Calculated properties

One triplet O2 molecule in amorphous silicon oxyfluoride (SiOF) whose F atomic fraction is 7% (represented by Si₃₆F₈O₆₈) (energetically preferred site in one glass model, centered 3.02 Å from the nearest atom of the unperturbed network, closest approach O–F at 3.02 Å) was studied in rev-vdW-DF2 on r²SCAN+rVV10 geometries (remark: not checked against measurements; the glass is a bond-switching model; the search can miss sites where the gas takes an electron or reacts), where its solution energy (from the free gas, negative if bound) equals -0.26 eV. Within DFT-r2SCAN, Co on the Hf site in m-hafnium(IV) oxide (total spin moment of 3 μB in the +2 charge state and 2 μB in the +1 charge state, with a metastable structure in the +1 charge state) (remark: the same atoms are lower as another defect; the spin is unsure; one charge would lose its carrier to a band; the host also self-traps holes; such barriers missed their lab check, and real ones can be far lower) is found to have a classical capture barrier from the configuration-coordinate curves (hole capture at charge +1) of 0.14 eV. Within DFT-HSE06, vanadium (V, which isn't a vacancy) on Si's site in alpha-quartz SiO2 [P3221] (in its lowest form at each charge) (remark: not checked against measurements) is found to have a relaxation volume (charge 0) of 11.4 Å³. One Ne atom in non-crystalline AlN (energetically preferred site in one glass model, centered 2.05 Å from the nearest atom of the unperturbed network, closest approach Ne–N at 2.55 Å) was studied in r²SCAN on r²SCAN+rVV10 geometries (remark: not checked against measurements; a learned potential made the glass; bonds of the glass change), where its solution energy (from the free gas, negative if bound) equals 0.76 eV. Within HISS + one-dimensional multiphonon theory with HSE06 coupling, F on the C site in 4H-carborundum (quasi-cubic (k) C site, total magnetic moment 1 μB for q = 0 and 0 μB for q = -1, metastable configuration for q = -1) (remark: such values missed their lab check badly, and real capture can be far faster) is found to have a direct multiphonon capture cross-section at 300 K (electron capture at charge 0) of 2.7e-15 cm². an isolated pair of neutral Ag and Sb atoms (lowest electronic state found, positive if the Sb end is positive) was studied in scalar-relativistic r²SCAN, where its dipole moment (2.4 Å apart) equals -2.10 D. Within r²SCAN on r²SCAN+rVV10 geometries, an F atom (in CF; bonded to C) of reacted CF2 (split into CF (on Al and O) and F (on Al)) on bare α-Al2O3(0001) (coverage 0.73 per nm²) (remark: other products may be lower) is found to have a Bader charge of F (ground state) of -0.67 e, a Bader charge of F (with the core hole, counting its charge) of 0.04 e and an adsorbate's gain of Bader electrons with the core hole (which overstates the charge transfer) of 0.39. Within ωB97M-V//ωB97X-D3(BJ), gas-phase CN⁺ formation via e⁻ + CHF₂CN → CHF₂ + CN⁺ + 2e⁻ (parent molecule: difluoroacetonitrile) is found to have a thermochemical threshold energy at 0 K of 18.91 eV. Within PBEsol ΔSCF on r²SCAN+rVV10 geometries, a surface As atom (bonded to 3 Ga, and to Hf of the adsorbate; 0.3 Å below the adsorbate-free surface's top heavy atom) beside the adsorbed product of the step HfCl4 → HfCl3* + Cl* on clean (110) surface of GaAs (surface coverage 0.74 nm⁻²) (remark: its lab check passed, but had no case like this; the product may have lower forms) is found to have a core-level As 3d5/2 binding-energy shift (relative to the substrate's own line) of 0.19 eV. the gas-phase dissociative electron attachment e⁻ + HfCp(NMe2)3 → Hf(NMe2)3⁻ + Cp was studied in ωB97M-V//ωB97X-D3(BJ) (remark: not checked against measurements), where its thermochemical threshold energy at 0 K equals 4.35 eV. HfO₂:B (Pca2₁, 12.5% cation-site substitution, 3.12% of O sites vacant for charge balance) (zero pressure, one Hf₂₈B₄O₆₂ SQS) was studied in DFT-r2SCAN (remark: not checked against measurements), where its Hill bulk modulus equals 170 GPa and its Hill shear modulus equals 82 GPa. The bound vacancy–sulfur pair in Ir (iridium) [Fm3̄m] (S coordinated by 8 Ir, vacancy formation energy included, S referenced to gas-phase S₂) was studied in PBEsol on rescaled r²SCAN geometries (remark: not checked against measurements), where its solution energy (without zero-point energy) equals 1.42 eV and its solution energy (with zero-point energy from r2SCAN) equals 1.45 eV. Within PBE0-D3(BJ)//ωB97X-D3(BJ), the gas-phase dissociative ionization e⁻ + BMe(NEtMe) → B(NEtMe) + CH3⁺ + 2 e⁻ (remark: not checked against measurements) is found to have a thermochemical threshold energy at 0 K of 13.14 eV. An O atom (bonded to 1 In, 1 Ga and 1 Zn; 2.28 Å from the defect) at an O vacancy (charge +2; the missing O was bonded to 3 Ga; nearest metals Ga at 1.9 Å, Ga at 1.9 Å, Ga at 2.4 Å, Zn at 2.7 Å and Zn at 3.1 Å) in amorphous InGaZnO_x (In/Ga/Zn molar ratio 1/3/2) was studied in LAK on r²SCAN geometries (remark: such values missed their lab check; a learned potential made the glass; the sign means little, as η is near 1), where its quadrupole coupling C_Q of ¹⁷O equals 5.08 MHz. gaseous FeCl(CO)3⁺ (quintet, cation of: tricarbonylchloroiron) was studied in r²SCAN-D4//ωB97X-D3(BJ), where its electronic energy of the triplet relative to the quintet equals 0.09 eV. Within LAK with a full core hole on r²SCAN geometries, an O atom (of a hydroxyl; neighbours Zn at 1.92 Å (which has 4 O), Zn at 1.99 Å (5 O); H at 0.964 Å; 0.96 Å from the defect) at interstitial H (charge +1; as a hydroxyl; nearest metals Zn at 2.4 Å, Zn at 2.5 Å, Zn at 2.7 Å, Ga at 3.1 Å and Ga at 3.1 Å) in amorphous InGaZnO_x (In/Ga/Zn molar ratio 1/2/1) (broadened by 1 eV, energy scale aligned to the experimental peak of ZnO) (remark: not checked against measurements; a learned potential made the glass) is found to have a peak cross-section of the O K-edge absorption (1st of 2 peaks) of 1.18 Mb and a peak cross-section of the O K-edge absorption (2nd of 2 peaks) of 0.68 Mb. A substrate-free layer, 3 nm thick, parallel to the (100) plane of NiAl (nickel monoaluminide) [Pm3̄m] (21-layer slab, Al-terminated on both sides) was studied in DFT-r2SCAN, where its relaxed interlayer spacing (layers 1 and 2 from the top) equals 1.325 Å, its relaxed interlayer spacing (layers 2 and 3 from the top) equals 1.492 Å and its relaxed interlayer spacing (layers 3 and 4 from the top) equals 1.443 Å. Within one-shot HSE06 on r²SCAN+rVV10 orbitals and geometries, an isolated slab with 16 metal-atom layers built from bulk P42/nmc Hf₀.₅Zr₀.₅O₂ in the (112) orientation (pristine surface, alternating planes of hafnium and zirconium, indexed using lattice parameters 3.6, 3.6 and 5.2 Å) (remark: this method missed its lab check; it may have no barrier to the lower form; only metastable; the k-mesh can miss a band edge) is found to have an ionisation energy (from the bulk band edge, mean of both faces) of 7.96 eV. the gas-phase dissociative ionization e⁻ + ZrCl2(OEt) → ZrCl2 + OEt⁺ (rearranged) + 2 e⁻ was studied in r²SCAN-D4//ωB97X-D3(BJ) (remark: not checked against measurements), where its thermochemical threshold energy at 0 K equals 11.53 eV. Within DFT-r2SCAN, an H atom (neighbours In at 2.01 Å (which has 5 O), In at 2.18 Å (5 O); nearest O at 1.86 and 2.15 Å) with the most spin in its sphere at interstitial H (charge 0; as H on metal; nearest metals In at 2.0 Å, In at 2.2 Å, Ga at 2.3 Å, In at 2.5 Å and In at 3.3 Å) in amorphous InGaZnO_x (In/Ga/Zn molar ratio 4/2/3) (remark: a learned potential made the glass; this form is never the stable one in HSE06) is found to have an isotropic ¹H hyperfine coupling of 941 MHz, a principal ¹H hyperfine value (smallest in size) of 936 MHz, a principal ¹H hyperfine value (middle in size) of 939 MHz and a principal ¹H hyperfine value (largest in size) of 946 MHz. Within rev-vdW-DF2, single Pb adatom on a free-standing pristine 1H-NbS₂ monolayer (as adsorbed, periodic sheet model with 48 atoms) is found to have a work function (on the atom's side) of 5.23 eV. the gas-phase reaction Al(N(CH3)2)2(hfac) → Al(N(CH3)2)2 + hfac (hfac: hexafluoroacetylacetonate) was studied in r²SCAN+rVV10//PBE0-D3(BJ) (remark: not checked against measurements), where its reaction enthalpy at 298 K equals 563.0 kJ/mol. hydrogen loss from adsorbed CH₃CHC (CH₃CHC* → CH₂CHC* + H*) on the Ni/Si-terminated NiSi(010) slab with bulk axes b < a < c was studied in harmonic transition-state theory on rev-vdW-DF2 (remark: this method missed its lab check on barriers), where its log10 of the forward rate constant in s⁻¹ (200 °C) equals 4.3, its log10 of the forward rate constant in s⁻¹ (300 °C) equals 5.7, its log10 of the forward rate constant in s⁻¹ (400 °C) equals 6.8 and its log10 of the backward rate constant in s⁻¹ (300 °C, per site at unit coverages) equals 3.6. An O atom (bonded to 4 Zn at 1.96 to 2.01 Å) in InGaZnO₄ in a low-density amorphous state at 5.53 g/cm³ (quenched structure 6, no defects) was studied in DFT-r2SCAN (remark: such values missed their lab check; a learned potential made the glass), where its quadrupole coupling C_Q of ¹⁷O equals 1.51 MHz and its field-gradient asymmetry η equals 0.70. Within DFT-HSE06, nitrogen vacancy (V_N) in the vicinity of the Al₂O₃/GaN(0001) interface (depth 6.1 Å in GaN, interface 2 = N-polar (0001̄) GaN meeting Al₂O₃, 4 Ga nearest neighbours) (remark: one site in one model) is found to have a net spin moment (charge state +2) of 1 μB, a shortest distance across the vacancy, Ga-Ga (charge state +2) of 3.44 Å and a largest Hirshfeld spin of one atom, on Ga (charge state +2) of 0.17 μB. Within DFT-r2SCAN, the Σ55 (756)[11-2] symmetric tilt grain boundary in bcc Ta is found to have a shortest Ta-Ta distance of 2.52 Å. the gas-phase protolysis Ru(EtCp)2 + HCOOH → Ru(EtCp)(HCOO) + EtCpH (EtCpH: 1-ethylcyclopentadiene) was studied in ωB97X-D3(BJ), where its activation entropy at 298 K and 1 bar (from separated reactants, singlet path) equals -163.9 J/(mol K) and its zero-point contribution to the activation enthalpy (from separated reactants, singlet path) equals -3.7 kJ/mol. Within HSE06 on r²SCAN geometries, an O atom (bonded to 1 In, 1 Ga and 2 Zn; 3.83 Å from the defect) at interstitial H (charge -1; as H on metal; nearest metals Ga at 1.5 Å, Ga at 2.3 Å, Zn at 2.5 Å, Zn at 3.0 Å and Ga at 3.1 Å) in amorphous InGaZnO_x (In/Ga/Zn molar ratio 1/1/4) (remark: such values missed their lab check; a learned potential made the glass; usually not the lowest form at this charge) is found to have a quadrupole coupling C_Q of ¹⁷O of 2.49 MHz. Ni on an interstitial site at the 90° Lomer dislocation in Si (elemental silicon) [Fd3̄m] (Burgers vector 1/2⟨110⟩, line along ⟨110⟩, glide plane (001), core structure: 5/7 ring, one defect per 15.4 Å of line) was studied in HSE06 on r²SCAN geometries (remark: not checked against measurements; the crystal between the cell's cores is strongly sheared), where its most stable charge state (at the core, Fermi level at mid-gap) equals 0.00 e and its most stable charge state (in the bulk, Fermi level at mid-gap) equals 0.00 e. Within a collision-limit estimate on ωB97M(2)//PBE0-D3(BJ), the gas-phase reaction Ge(iPr-fmd)2 → Ge(iPr-fmd) + iPr-fmd (iPr-fmd: N,N'-diisopropylformamidinato) (remark: not checked against measurements) is found to have a log10 of an upper bound on the high-pressure rate constant in s⁻¹ (200 °C) of -12.7, a log10 of an upper bound on the high-pressure rate constant in s⁻¹ (300 °C) of -6.6 and a log10 of an upper bound on the high-pressure rate constant in s⁻¹ (400 °C) of -2.4. wurtzite GaN with Lu on 33.3% of the cation sites ((0001) film at -1% biaxial strain, one quasi-random Ga32Lu16N48 cell, single domain) was studied in DFT-r2SCAN (remark: the same calculation in r2SCAN+rVV10 missed its lab check), where its piezoelectric constant d33,f of a clamped film (along its normal) equals 5.61 pm/V. Within r²SCAN+rVV10//rev-vdW-DF2, SiH₂I₂ bound to the Si-terminated (210) face of HfSi (unit cell with b < c < a) (remark: the same calculation in rev-vdW-DF2 missed its lab check on binding energies; some starts fell apart, so it may be short-lived) is found to have a harmonic free energy of adsorption at 10 Pa (200 °C) of -0.83 eV, a harmonic free energy of adsorption at 10 Pa (300 °C) of -0.56 eV and a harmonic free energy of adsorption at 10 Pa (400 °C) of -0.29 eV.